BaLa2Co (space group R-3m), (11-20) surface, 6.0 Å film by r2SCAN meta-GGA → density of states within about 0.2 eV of the Fermi level 1.084 states/eV per atom
TiPt3 (space group I4/mmm), (100) surface, 3.9 Å film by DFT (PBEsol) → density of states within about 0.2 eV of the Fermi level 0.956 states/eV per atom
Zn3Ni2Nb (space group P4/mmm, #123), (101) surface, slab thickness = 10.9 Å by DFT-LDA → density of states within about 0.2 eV of the Fermi level 0.687 states/eV per atom
VNbHf2N4 (space group Cm, #8) by r2SCAN meta-GGA → density of states within about 0.2 eV of the Fermi level 0.225 states/eV per atom
Sn2Rh2Sr (space group P4/nmm, #129), (100) surface, slab thickness = 4.5 Å by r2SCAN+SOC → density of states within about 0.2 eV of the Fermi level 0.471 states/eV per atom
AlGa2MgCa (space group I-4m2, #119) by r2SCAN meta-GGA → density of states within about 0.2 eV of the Fermi level 0.219 states/eV per atom
Al5Ni, (110)-oriented slab, thickness ≈ 8 Å, Ti substituted for the outermost Al by DFT (PBEsol) → density of states within about 0.2 eV of the Fermi level 0.980 states/eV per atom, spin polarisation near the Fermi level -6.14 %, largest spin moment on one atom 0.296 μB
Co2La2Ge2N (space group C2/m, #12), (010) surface, slab thickness = 7.9 Å by vdW-DF3-opt2 → density of states within about 0.2 eV of the Fermi level 0.825 states/eV per atom
Zn2Pd2Zr (space group P4/mbm, #127), (100) surface, slab thickness = 11.0 Å by r2SCAN meta-GGA → density of states within about 0.2 eV of the Fermi level 0.670 states/eV per atom
NiZrHf2 (space group Pnma, #62), (100) surface, slab thickness = 8.8 Å by r2SCAN meta-GGA → density of states within about 0.2 eV of the Fermi level 0.971 states/eV per atom
RuTi, (110)-oriented slab, thickness ≈ 9 Å, Fe substituted for the outermost Ti by DFT-LDA → density of states within about 0.2 eV of the Fermi level 0.882 states/eV per atom, spin polarisation near the Fermi level -28.86 %, largest spin moment on one atom 2.857 μB
ZnAuPdMg (space group F-43m, #216), (110) surface, slab thickness = 8.8 Å by DFT (PBEsol) → density of states within about 0.2 eV of the Fermi level 0.353 states/eV per atom
TaPd3 (space group Pmmn), (100) surface, 6.8 Å film by rev-vdW-DF2 → density of states within about 0.2 eV of the Fermi level 0.481 states/eV per atom
Ga2CoMg, (010)-oriented slab, slab thickness of about 7 Å, indexed in the ordered cell, Ga atoms nearest the surface replaced with Sn by DFT (PBEsol) → density of states within about 0.2 eV of the Fermi level 0.685 states/eV per atom
ordered Ta0.2Nb0.8Mo (space group P4/mmm, #123) by HSE06 hybrid DFT → density of states within about 0.2 eV of the Fermi level 0.578 states/eV per atom
Ni6GeTe2 (space group I4mm, #107) by HSEsol → density of states within about 0.2 eV of the Fermi level 0.413 states/eV per atom
RuMo2Nb3 (space group Cmmm, #65), (010) surface, slab thickness = 6.7 Å by HISS → density of states within about 0.2 eV of the Fermi level 0.676 states/eV per atom
AlCu11 (space group P-62m, #189), (10-10) surface, slab thickness = 7.6 Å by HSE06 hybrid DFT (remark: doubtful) → density of states within about 0.2 eV of the Fermi level 0.270 states/eV per atom
Sc2Pd2Ag (space group P4/mbm), (100) surface, 11.0 Å film by HSE06 hybrid DFT (remark: doubtful) → density of states within about 0.2 eV of the Fermi level 0.520 states/eV per atom
Ti4Ru5Sn (space group P4/mmm) by vdW-DF-cx → density of states within about 0.2 eV of the Fermi level 0.212 states/eV per atom
Mo4VSi3, (101)-oriented slab, ~11 Å thick, indexed on the ordered crystal's axes by vdW-DF-cx → density of states within about 0.2 eV of the Fermi level 0.842 states/eV per atom
PtCo3 (space group I4/mmm, #139), (100) surface, slab thickness = 3.6 Å by HSE06 hybrid DFT (remark: doubtful: the cells may be in different spin or electronic states, so their differences needn't come from the stated change) → density of states within about 0.2 eV of the Fermi level 0.201 states/eV per atom, spin polarisation near the Fermi level -5.17 %, largest spin moment on one atom 2.281 μB
GaAg2BaGe (space group P4/nmm, #129) by HSE06 hybrid DFT (remark: doubtful) → density of states within about 0.2 eV of the Fermi level 0.410 states/eV per atom
Al4PtCa (space group Cmcm, #63), (110) surface, slab thickness = 8.1 Å by vdW-DF-cx → density of states within about 0.2 eV of the Fermi level 0.446 states/eV per atom
ZnRhSr2 (space group R3m, #160), (11-20) surface, slab thickness = 4.3 Å by BLYP (remark: doubtful) → density of states within about 0.2 eV of the Fermi level 0.685 states/eV per atom
Cu5Rh (space group R32, #155), (10-10) surface, slab thickness = 3.8 Å by DFT (PBEsol) → density of states within about 0.2 eV of the Fermi level 0.722 states/eV per atom
Cu2CaSi (space group R-3m, #166), (10-10) surface, slab thickness = 5.9 Å by DFT (PBEsol) → density of states within about 0.2 eV of the Fermi level 0.525 states/eV per atom
Ni4Pt4Fe (space group I4/mmm, #139), (100) surface, slab thickness = 7.8 Å by r2SCAN meta-GGA → density of states within about 0.2 eV of the Fermi level 0.744 states/eV per atom, spin polarisation near the Fermi level -53.88 %, largest spin moment on one atom 3.312 μB
Zr (space group Fm-3m) by HISS → density of states within about 0.2 eV of the Fermi level 1.131 states/eV per atom, mean Fermi velocity 5.389 10⁵ m/s
Hf4C3N, (110)-oriented slab, thickness ≈ 11 Å, indexed as {100} in the underlying cubic cell, O substituted for the outermost C by DFT (PBEsol) → density of states within about 0.2 eV of the Fermi level 0.418 states/eV per atom
Mg3AgCu2 (space group P4/mmm), (110) surface, 4.4 Å film by DFT-LDA (remark: doubtful) → density of states within about 0.2 eV of the Fermi level 0.456 states/eV per atom
Au3Sb2 (space group R-3m, #166), (11-20) surface, slab thickness = 4.0 Å by rev-vdW-DF2 → density of states within about 0.2 eV of the Fermi level 0.491 states/eV per atom